Simulation summary

vdW-DF2 run on RuCpEt(CO)2 adsorbed on bare Co(0001), adsorbed without dissociation, 0.68/nm² finished: minimum C-Co distance between adsorbate C and surface Co = 1.90 Å
rev-vdW-DF2 run on CH3NC(CH3)NCH2 adsorbed on Al/Co-terminated CoAl(110) finished: nearest surface Co distance from adsorbate C = 2.01 Å, nearest surface Al distance from adsorbate N = 1.94 Å, nearest surface Co distance from adsorbate N = 2.00 Å, largest C-N bond length inside the adsorbate = 1.48 Å, intramolecular C–C bond length of the adsorbed species = 1.51 Å